| crystal | symmetry | case | theory | result |
|---|---|---|---|---|
| ordered Cd₀.₅Zn₀.₅S | Pmc2₁, no. 26 | - | HISS | calculated band gap 3.1 eV |
| Ni₆PdPt₂ | P4₂/mnm, no. 136 | Zn on the Pd site, 1/4 substitution | r²SCAN | lattice constant a 7.701 Å; lattice constant c 3.699 Å; mean distance from the doped site to its 12 nearest neighbours 2.611 Å; change in volume per atom -0.574 % |
| ScKO₂(11-20) | P6₃/mmc, no. 194 | 6.4 Å thin film | PBEsol | calculated band gap 2.7 eV |
| SrPtAl2 | R-3m | (11-20) surface, 6.5 Å film | HSE06 | work function 3.7 eV |
| Ga₂Y₂Se | R-3m, no. 166 | - | r²SCAN | formation energy -1.4 eV/atom |
| ZrHfC | P3m1, no. 156 | - | r²SCAN | density of states within about 0.4 eV of the Fermi level 0.681 states/eV per atom |
| BiInRb₂Br₅Cl | P1, no. 1 | - | r²SCAN | volume 39 Å³/atom |
| Ca2PtAu | P4/mmm | In substituting for Au, 1 in 8 | BEEF-vdW | density of states within about 0.4 eV of the Fermi level 0.436 states/eV per atom |
| TaGe₂ | P3₁12, no. 151 | neutral Ta vacancy, 27 atoms/cell | AM05 | density of states within about 0.4 eV of the Fermi level 0.327 states/eV per atom |
| BaGaP2O8 | C2/m | - | optB88-vdW | density of states within about 0.4 eV of the Fermi level 0.685 states/eV per atom |
| CoPtNi3 | I4mm | (110) surface, 7.3 Å film | EAM (force field) | surface energy 2.2 J/m2 |
| wurtzite ZnS | - | Zr on the Zn site, 1/18 substitution | r2SCAN+rVV10 | substitution energy 1.0 eV |